* PdNi₂ in No. 164, (101̄1) surface plane, 8.8 Å film: DFT-r2SCAN average distance from each atom to its closest neighbor 2.446 Å, geometric slab thickness excluding atomic radii 8.098 Å, shortest interatomic distance 2.368 Å
* HfPd₄Zn₅ in No. 123: MACE-MPA-0 (machine-learned potential) average volume per atom 15.2 Å^3/atom
* MoRuGe in No. 187: DFT-r2SCAN density of states N(E) averaged over approximately EF ± 0.2 eV 0.361 states/eV per atom, mean magnitude of the group velocity on the Fermi surface 5.336 10⁵ m/s
* NbRh in P2/m, (001) surface, 18.0 Å film: OFR2 work function Φ 4.40 eV
* UHg₂ in No. 191, (101̄0) surface plane, 13.2 Å film: PBEsol+SOC work function Φ 4.56 eV
* BeZnGe₂As₄ in No. 121, (100) surface plane, 11.1 Å film: DFT-r2SCAN average distance from each atom to its closest neighbor 2.330 Å, geometric slab thickness excluding atomic radii 10.16 Å, shortest interatomic distance 2.231 Å
* In3Ga3As5Sb in Pmm2, Pb substituting for In (next to 4 As), 1 in 6: DFT-PBEsol (remark: doubtful) substitution energy E_sub 1.06 eV
* Pt₂CuZn in No. 166, (112̄0) surface plane, 8.3 Å film: LDA (VWN) (remark: doubtful: it includes the strain energy of another functional's geometry) γ_surf 2.12 J/m^2
* Cr₄Fe₅ in No. 139, substitutional Co impurity at the Cr site (Co_{Cr}), 1 in 12: MACE-MPA-0 (machine-learned potential) substitution energy E_sub 0.06 eV
* Ni₃In in No. 221, substitutional Be impurity at the Ni site (Be_{Ni}), 1 in 24: BEEF-vdW (remark: doubtful: it includes the strain energy of another functional's geometry) substitution energy E_sub -0.02 eV
* BaBiO₃ in No. 2: DFT-HSE06 calculated band gap 0.65 eV
* A15 Nb3Sn in Pm-3n, Ta substituting for Nb, 1 in 24: DFT-PBEsol (remark: doubtful: the cells may differ in a second way, such as a distortion that only some of them made, so their differences needn't come from the stated change) density of states N(E) averaged over approximately EF ± 0.4 eV 1.136 states/eV per atom